[r²SCAN+rVV10] clean GaSb(110), reaction Zn (adatom) + Ga (top layer) → Zn (top layer) + Ga (adatom) (incorporation of an adatom), 1.58 nm² cell: average Zn–substrate bond length for Zn incorporated in the top layer = 2.65 angstrom